Compound; Symmetry; System; Functional; Result; experiment
Cd₃HgZn₂S₆; Cm, no. 8; -; DFT-r2SCAN; "lattice constant a 15.01 Å; lattice constant b 4.026 Å; lattice constant c 9.680 Å"; -
HfZrS2Se2; P-3m1; As substituting for Se, 1 in 8; r2SCAN+D3(BJ); "lattice constant a 3.684 Å; lattice constant c 12.10 Å; mean distance from the doped site to its 3 nearest neighbours 2.660 Å; change in volume per atom -0.691 %"; -
MgCdZn₂O₄; Amm2, no. 38; -; DFT-PBE; "lattice constant a 3.355 Å; lattice constant b 7.994 Å; lattice constant c 8.369 Å"; -
Si5C3Ge2; C2; -; DFT-PBEsol; "lattice constant a 10.59 Å; lattice constant b 4.826 Å; lattice constant c 7.549 Å"; -
LaAgSb₂; P4/nmm, no. 129; Sb-site Bi (Bi_Sb) (4-fold site), 12.5% Bi substitution; DFT-PBEsol; "lattice constant a 4.435 Å; lattice constant c 10.44 Å; mean distance from the doped site to its 4 nearest neighbours 2.928 Å; change in volume per atom 0.537 %"; -
GaAl₃N₄; Pm, no. 6; -; DFT-PBE; "lattice constant a 5.087 Å; lattice constant b 3.152 Å; lattice constant c 5.458 Å; density 3.921 g/cm³; mean distance to the nearest neighbour 1.910 Å; β of the conventional cell 90.04 °"; -
PtGeO₃; Cc, no. 9; -; DFT-PBEsol; "lattice constant a 4.376 Å; lattice constant b 11.75 Å; lattice constant c 5.049 Å; β of the conventional cell 115.1 °"; -
Pd2Si; P-62m; -; DFT (LDA); "lattice constant a 6.415 Å; lattice constant c 3.424 Å; density 9.836 g/cm³; mean distance to the nearest neighbour 2.434 Å; shortest distance between two atoms 2.386 Å"; a = 6.528, c = 3.437 Å (Fe2P type), density 9.46 g/cm³ (hexagonal, large cell)
Si4C3Ge; Amm2; As substituting for Ge, 1 in 4; DFT-r2SCAN; "lattice constant a 3.146 Å; lattice constant b 6.660 Å; lattice constant c 9.470 Å; mean distance from the doped site to its 4 nearest neighbours 2.263 Å; change in volume per atom -1.544 %"; -
GaTiTaO₆; P4₂nm, no. 102; -; DFT-PBE; "lattice constant a 4.682 Å; lattice constant c 9.065 Å"; -
Sc₃InN₄; C2/m, no. 12; In-site Ga (Ga_In), on 1 of 4 sublattice sites; DFT-r2SCAN; "lattice constant a 20.97 Å; lattice constant b 3.202 Å; lattice constant c 5.550 Å; mean distance from the doped site to its 6 nearest neighbours 2.216 Å; change in volume per atom -1.604 %"; -
VCrP₂Se₈; P1, no. 1; -; r2SCAN+rVV10; "lattice constant a 6.439 Å; lattice constant b 6.921 Å; lattice constant c 6.921 Å"; -